DFT results

bare Cu(111), (cyclopentadienyl)tris(dimethylamido)hafnium adsorbed, 0.88 nm² cell
functional: r2SCAN+rVV10
remark: crowded by its periodic images
shortest distance from the molecule's N to the surface's Cu: 2.24 Å
shortest distance from the molecule's Hf to the surface's Cu: 3.09 Å
elongation of the molecule's most stretched Hf-N bond on adsorption: 4 %
net Bader charge of the adsorbed molecule: 0.00 e